First-principles data

Compound & Space group & System & Theory & Remark & Result \\
\hline
amorphous indium gallium zinc oxide with an atomic ratio of In:Ga:Zn = 2:1:2 & - & Ga atom (bonded to 5 O; 3.85 Å from the defect) at an O vacancy holding one H (charge +1; as H on metal; the missing O was bonded to 1 Ga and 3 Zn; nearest metals Zn at 2.0 Å, Zn at 2.2 Å, Ga at 2.3 Å, Zn at 2.7 Å and Zn at 3.3 Å) & HSE06 on r2SCAN geometries & such values missed their lab check; a learned potential made the glass & ⁷¹Ga C_Q -14.2 MHz \\
polar orthorhombic (Pca21) HfO2 with Ti on 12.5% of the cation sites & - & (111) film at 0% biaxial strain, one quasi-random Hf28Ti4O64 cell, uniform polarization reversal through the tetragonal structure & r2SCAN+rVV10 & the tetragonal structure is distorted & mean anion displacement relative to the cations 0.565 Å; effective charge per anion over the polarization reversal path -1.96 e \\
wurtzite Ga$_{0.67}$Sc$_{0.33}$N(0001) thin-film capacitor with its top and bottom Mo(110) electrodes shorted together & - & 8 cation planes thick, ordered alloy with zigzag chains of the rarer cation, bcc Mo strained to fit the film, single domain & PBEsol on r2SCAN+rVV10 geometries & not checked against measurements; the electrode is strained by up to 5.2%; an interface reacted & normal component of the electric field within the film (negative if directed against the polarisation) 0.5 MV/cm \\
V_Ga near the interface of SiO$_{2}$ on polar Al$_{0.25}$Ga$_{0.75}$N surfaces & - & 0.8 Å into the Al0.25Ga0.75N from interface 1, the metal face, (0001), of Al0.25Ga0.75N against SiO2, at a site bonded to 3 N + 1 O & HISS & one site in one model; the defect moves or rebonds away from this site; includes a wider rearrangement of the stack; not converged with the cell's size; the same calculation in HSE06 missed its lab check & effective correlation energy U_eff at charge state +3 1.83 eV; effective correlation energy U_eff at charge state +2 0.30 eV \\
AlI$_{3}$ adsorbed on the Cl-precovered Al-terminated θ-CuAl$_{2}$(001) surface (8.2 Cl atoms/nm²) & - & 1.46 nm² cell & r2SCAN+rVV10//rev-vdW-DF2 & the same calculation in rev-vdW-DF2 missed its lab check on clean surfaces; the surface itself rearranges; the layer rearranges into a higher form than its reference, and a lower one may exist & adsorbate binding energy (negative = attractive) -0.97 eV \\
hexagonal La$_{2}$O$_{3}$ & - & substitutional hafnium impurity at the lanthanum site next to a lanthanum vacancy, charge 0, on the O site with 4 La at 2.37 to 2.45 Å, atom: O with 3 La at 2.28 to 2.32 Å, 2.5 Å from the defect & PBEsol ΔSCF on r2SCAN geometries & such values missed their lab check & oxygen 1s core-electron binding energy minus its value at the same site in the defect-free lattice -0.44 eV; O 1s binding energy minus its site-averaged value in the defect-free lattice -0.31 eV \\
gas-phase reaction HfCp2Cl2 + cyclo[OSiH2OSiH2] → Hf(OSiH2OSiH2(cyclo[CHCHCHCHCH]))CpCl2 & - & second reactant: a molecular model of a siloxane ring of two Si; surface modeled: silica & ωB97X-D3(BJ) & - & product Hf-C distance for the bond that was broken 4.04 Å; Mayer bond order between the formerly bonded Hf and C atoms in the product 0.00; product Hf-O bond length (bond formed by the reaction) 1.93 Å; Mayer bond index for the Hf-O bond formed in the product 1.02; product Si-C bond length (bond formed by the reaction) 1.89 Å; Mayer bond index for the Si-C bond formed in the product 0.94 \\
earliest transition state on the aqueous H$_{2}$SO$_{5}$ oxidation path of the Si-Ge bond of the SiGe cluster Si(GeH$_{3}$)(OH)$_{2}$-GeH$_{3}$ & - & 3 further explicit waters, etchant at 1 mol/L, its parts already together, multistep oxidation; at this point: Si-O forms and H transfer & B3LYP-D4/C-PCM & - & Si(central)–Ge(leaving) bond length 2.398 Å; imaginary-mode frequency ν$_{i}$ (magnitude) 31 1/cm; d(Si–O) of the forming bond 2.356 Å; angle θ between the incipient bond and the bond to the leaving group (LG) 86 deg \\
reaction Ti(N(CH3)2)2(Cp)* → Ti(N(CH3)2)2* + (Cp)* on Si/Ti-terminated C54-TiSi2(131) (axes a < b < c) & - & - & r2SCAN+rVV10//rev-vdW-DF2 & this method puts whole depositions too far uphill & reaction energy with each species adsorbed separately -0.67 eV \\
clean Mo(110) surface & - & O atom (bonded to C, and to 2 Mo of the surface; one of 2 alike) of intact adsorbed tricarbonyl(2,3-dimethylbutadiene)ruthenium, coverage 0.89 per nm² & r2SCAN ΔSCF on r2SCAN+rVV10 geometries & not checked against measurements; at best metastable, as a reacted form is lower & initial-state part of the O 1s shift (relative to O bonded to C in gaseous Ru(dmbd)(CO)3, after adding the adsorbate-free surface's work function) -0.15 eV \\
free-standing (100) slab of tetragonal (P42/nmc) Hf$_{0.5}$Zr$_{0.5}$O$_{2}$ with 3 cation layers & - & indexed on a 3.6 × 3.6 × 5.2 Å cell, Hf and Zr in alternate planes, bare & HSE06 on r2SCAN+rVV10 geometries & not checked against measurements; the film left that phase as it relaxed, and what it became depends on the search; the k-mesh can miss a band edge & ionization energy (IE) on the side with the higher vacuum energy 8.58 eV; higher-vacuum-level-side electron affinity 2.94 eV; calculated bandgap energy (counting any surface states) 5.64 eV \\
In-Zn-O in the amorphous phase (In:Zn at. ratio 1:5) & - & O atom (bonded to 2 In and 2 Zn; 3.80 Å from the defect) at an O vacancy holding one H (charge +1; as H on metal; the missing O was bonded to 4 Zn; nearest metals Zn at 1.9 Å, Zn at 2.0 Å, Zn at 2.1 Å, Zn at 3.1 Å and Zn at 3.1 Å) & HSE06 on r2SCAN geometries & such values missed their lab check; a learned potential made the glass & C_Q(¹⁷O) -3.38 MHz \\
polar o-ZrO$_{2}$ with 12.5% of the cations replaced by Ce & - & (111) film at 0% biaxial strain, one quasi-random Zr28Ce4O64 cell, uniform polarization reversal with oxygen crossing the cation planes, through Pbcm & r2SCAN meta-GGA & the same calculation in r2SCAN+rVV10 missed its lab check; real films switch at far lower fields & forward intrinsic coercive field (maximum-slope estimate from the switching path) 13.7 MV/cm; intrinsic coercive field for backward switching, from the steepest slope of the energy path 13.7 MV/cm \\
4H-CSi & P6$_{3}$mc & substitutional arsenic impurity at the silicon site next to a substitutional phosphorus impurity at the carbon site, on the hexagonal site of C and the quasi-cubic site of Si, net spin 0 μB at charge +2 and 1 μB at charge +1, in a metastable form at charge +2 & HSE06 + one-dimensional multiphonon theory & the same atoms are lower as another defect; one charge is never the lowest (negative U); the pair isn't bound at some charges; from an extrapolated curve; near or past the s-wave limit, so it only shows fast capture; such values missed their lab check badly, and real capture can be far faster & σ$_{n}$ (direct multiphonon, 300 K, q = +2) 9.7e-13 cm²; σ$_{n}$ (direct multiphonon, 150 K, q = +2) 2e-12 cm²; σ$_{n}$ (direct multiphonon, 450 K, q = +2) 6.1e-13 cm²; C$_{n}$ (300 K, direct multiphonon capture, defect charge q = +2 before capture) 1.9e-05 cm³/s; activation energy of the electron capture cross-section near 300 K, charge state +2 -0.03 eV \\
NH adlayer on the Ir(100) surface & - & 1.19 nm² cell & rev-vdW-DF2 & - & work function at an adsorbate density of 0.8 nm⁻² 5.50 eV; average Bader charge per adsorbate at a coverage of 0.8 nm⁻² -0.57 e; work function at an adsorbate density of 3.4 nm⁻² 4.56 eV; average Bader charge per adsorbate at a coverage of 3.4 nm⁻² -0.59 e; work function at an adsorbate density of 5.0 nm⁻² 3.94 eV; average Bader charge per adsorbate at a coverage of 5.0 nm⁻² -0.59 e \\
OZn & - & substitutional copper impurity at the zinc site next to a substitutional sulfur impurity at the oxygen site, charge +1, spin 1, about Cs symmetry, nucleus: Zn with 3 O at 1.94 to 1.95 Å and 1 S at 2.29 Å, 3.72 Å from the atom with the most spin, mean of 2 alike & DD-PBE0 on HSE06 geometries & - & C$_{Q}$(⁶⁷Zn) 18.1 MHz; local spin population from Voronoi analysis 0.011 electrons \\
AlN & - & substitutional lithium impurity at the aluminum site next to a hydrogen interstitial defect, charge 0, spin 1/2, about Cs symmetry, nucleus: Al with 4 N at 1.88 to 1.90 Å, 4.63 Å from the atom with the most spin, mean of 2 alike & r2SCAN on HSE06 geometries & the isotropic part lacks core polarization & ²⁷Al isotropic hyperfine coupling constant -0.53 MHz; ²⁷Al anisotropic hyperfine constant b (A∥ = a + 2b) 1.30 MHz \\
amorphous In-Ga-Zn oxide (In:Ga:Zn = 5:1:3) & - & In atom (bonded to 6 O; 2.49 Å from the defect) at interstitial H (charge -1; as a hydroxyl; nearest metals In at 2.5 Å, In at 2.5 Å, Zn at 2.5 Å, In at 2.6 Å and In at 2.7 Å) & r2SCAN meta-GGA & not checked against measurements; a learned potential made the glass; it may ionize in a larger cell; metals trap two of the electrons, and in HSE06 such forms are almost never as stable as charge +1; includes a lasting rearrangement of the glass; without the cell's charged background, about 0.2 eV higher per unit of positive charge; with the core hole its sign may differ & initial-state contribution to the In 1s binding energy shift from the average over In atoms in the defect-free film 0.22 eV; In 1s binding energy shift without final-state effects, relative to the same atom in the absence of the defect -0.13 eV \\
tin-doped tetragonal-phase Hf$_{0.5}$Zr$_{0.5}$O$_{2}$ (P42/nmc), doping level 6.25% of cation sites & - & clamped to the polar phase's (111) plane at +2% biaxial strain, in its own lowest orientation, one quasi-random Hf15Zr15Sn2O64 cell & r2SCAN+rVV10 & the tetragonal cell is distorted, and is tetragonal only on average & effective number of nearest neighbors of Sn 5.7; average length of bonds to Sn 2.056 Å; effective number of nearest neighbors of Hf 6.2; average length of bonds to Hf 2.113 Å; effective number of nearest neighbors of Zr 6.6; average length of bonds to Zr 2.155 Å \\
bare WC(0001), ending in W & - & ordered monolayer of the thiol C6H6S (R-SH → RS* + ½ H2, R = phenyl), 4.55 molecules per nm², 2 per cell & r2SCAN+rVV10 on rev-vdW-DF2 geometries & not checked against measurements & reaction energy per molecule relative to the uncoated surface and gas-phase molecules (negative = favorable) -2.82 eV; surface work function prior to functionalisation 5.15 eV \\
As$_{2}$Se$_{3}$ glass & - & reaction As-As + H2 → As-H + H-As of one molecule with one As-As bond, at one 2.51 Å bond picked for a low transition state and as typical, with the attacked As bonded to 1 Se and 2 As, and the leaving As to 2 Se and 1 As at angles of 89° and 107° to the bond, at the transition state & r2SCAN+rVV10 & a learned potential made the glass; other bonds change too & atoms-in-molecules (AIM) charge on the As undergoing attack 0.17 e; q$_{Bader}$(leaving As) 0.50 e; Bader charge q of the attacking H from the incoming molecule 0.05 e; q$_{Bader}$(transferred H) -0.24 e \\
SiO$_{2}$ film on (11-20)-oriented 4H-SiC & - & O atom (bonded to 2 Si at 1.63 Å with an angle of 131°; 2.2 Å from the defect's centre; 0.8 Å into the 4H-SiC from the interface) at a Si vacancy (charge -1; spin moment 1 μB; 2.2 Å into the 4H-SiC from the interface) in a stack & PBEsol ΔSCF on HSE06 geometries & atoms' shifts narrowly missed their lab check; one small model of the interface; the mean of any spin-split line; includes a wider rearrangement of the stack; atoms move off their sites & O 1s binding energy shift with respect to the same atom without the defect -0.70 eV \\
gaseous GaH2(OH2) & - & name: aquadihydridogallium & binary-encounter-Bethe (BEB) theory on G0W0 levels//ωB97X-D3(BJ) & not checked against measurements & k$_{iz}$ (Maxwellian, T$_{e}$ = 2 eV) 6.7e-16 m³/s; k$_{iz}$ (Maxwellian, T$_{e}$ = 3 eV) 3.4e-15 m³/s; k$_{iz}$ (Maxwellian, T$_{e}$ = 5 eV) 1.5e-14 m³/s; k$_{iz}$ (Maxwellian, T$_{e}$ = 10 eV) 6e-14 m³/s \\
Al$_{2}$Se$_{2}$Te monolayer, α-In$_{2}$Se$_{3}$ structure, selenium-aluminum-selenium-aluminum-tellurium from the bottom & - & the polar form is the one with its fourfold metal below, in a form with the polarity reversed, on its own relaxed lattice & r2SCAN+rVV10 & not checked against measurements & energy relative to the polar form 84.01 meV per 5-atom cell \\